DFT results

When the TiRh (11-20) surface [R-3m, no. 166] (8.8 Å thick layer) is calculated with GGA-PBEsol, the vacuum work function is 3.94 eV.

When the Sr3As4 (010) surface [Fdd2, no. 43] (8.9 Å thick layer) is calculated with r²SCAN, the conduction band minimum below the vacuum level is 2.48 eV.

We ran r²SCAN on CuZn [R-3m, no. 166] and found that its average DOS within approximately ±0.2 eV of the Fermi level is 0.261 states/eV per atom and its ⟨vF⟩ is 12.03 10⁵ m/s.

We ran GGA-PBEsol on a vanadium substitutional on Mo (site 1 of 2) in AgBiMo2O8 [I-4, no. 82] (on 1 of 4 sublattice sites) and found that its a is 5.211 Å, its cell length c is 11.29 Å, its average distance from the dopant site to its 4 nearest neighbors is 1.733 Å and its relative change in volume per atom is -2.738 %.

We ran revPBE on an As substitutional on S (As_S) (next to 4 Cd and 2 Sn) in Cd3SnS4 [Cmmm, no. 65] (x_As = 25%) (remark: doubtful: the average over energy may be far from the value at the Fermi level itself, and can even change the other way) and found that its average DOS within approximately ±0.4 eV of the Fermi level is 0.198 states/eV per atom.

When a Cd substitutional on Ga (Cd_Ga) in GaAlPAs [R3m, no. 160] (on 1 of 7 sublattice sites) is calculated with r²SCAN, the a is 3.938 Å, the cell length c is 19.52 Å, the average distance from the dopant site to its 4 nearest neighbors is 2.568 Å and the relative change in volume per atom is 1.397 %.

When Li4Zn3CdP4 [P-43m] is calculated with GGA-PBE, the reciprocal of the direction-averaged inverse hole effective mass is 0.221 mₑ, the Hill-averaged shear modulus GH is 46.31 GPa, the VRH Young's modulus is 110.8 GPa, the Γ-point frequency of the computational cell's topmost phonon branch is 394.3 cm-1, the mixing energy relative to LiZnP and LiCdP in the F-43m structure is 8.997 meV atom⁻¹ and the Poisson's ratio from the Hill-averaged bulk and shear moduli is 0.197.

When HfTiO4 [Pnc2, no. 30] is calculated with PET-OMat-S (machine-learned potential), the average volume per atom is 11.5 Å³ per atom.

When a sheet of Bi5SbTe9 [Cm] (2 layers) is calculated with r2SCAN+D4 (remark: doubtful), the ionization potential is 5.18 eV.

We ran r²SCAN on the MgYGa (10-10) surface [P-62m, no. 189] (6.2 Å thick layer) and found that its average DOS within approximately ±0.2 eV of the Fermi level is 0.998 states/eV per atom.

When Co3PdAg5Sn3 [P3m1, no. 156] is calculated with GGA-PBEsol, the net magnetic moment μ is 0.32 μ_B/atom.

When In3Al2GaP3As3 [Cm, no. 8] is calculated with PBEsol+D3(BJ), the electron effective mass is 0.09 mₑ.

We ran LAK on Pd [Fm-3m] and found that its computed bandgap is 0.00 eV. As measured, it has a band gap of 0 eV (a metal, no gap).

When a N substitutional on S (N_S) (site 5 of 7) in W2Mo2S7Te [P3m1, no. 156] (on 1 of 21 sublattice sites) is calculated with PET-OMat-S+D3(BJ) (machine-learned potential), the ΔE_sub is 1.92 eV.

When the BaCaF4 (11-20) surface [R-3m, no. 166] (4.2 Å thick layer) is calculated with GGA-PBE, the conduction band minimum below the vacuum level is 1.12 eV.

When a free-standing 2D crystal of HfZrTiSe6 [R3, no. 146] (number of layers: 1) is calculated with PBE+D3(BJ), the heat of formation is -1.14 eV atom⁻¹.

When the c-BN (110) surface (5.1 Å thick layer) is calculated with PW91, the conduction band minimum below the vacuum level is 3.94 eV. Experiment gives BN (cubic, F-43m) an electron affinity of -0.3 eV.

When InGa2Se3 [Cm, no. 8] is calculated with PET-OMat-S+D3(BJ) (machine-learned potential) (remark: without LO-TO splitting), the highest phonon wavenumber at q = 0 (without LO–TO splitting) is 286 cm-1.

We ran mBJ on SnSiO4 [I41md, no. 109] and found that its electron effective mass is 0.35 mₑ.

When AuCdSb [F-43m, no. 216] is calculated with PBE+D3(BJ), the average DOS within approximately ±0.2 eV of the Fermi level is 0.305 states/eV per atom and the ⟨vF⟩ is 8.898 10⁵ m/s.

We ran r²SCAN on Al substituting for Si (next to 4 C) in SiC [Pmma] (1 in 16) (remark: doubtful: it includes the strain energy of another functional's geometry) and found that its ΔE_sub is -0.57 eV.

We ran PBE+D3 on the CdSbS2Cl (001) surface [Pnma, no. 62] (19.2 Å thick layer) and found that its computed direct band gap is 0.923 eV.

When Si2GeSn [P3m1] is calculated with GGA-PBEsol, the a is 4.066 Å and the cell length c is 6.723 Å.

When the θ-Al2O3 (100) surface [C2/m, no. 12] (11.6 Å thick layer) is calculated with GGA-PBE, the ionization potential is 6.93 eV.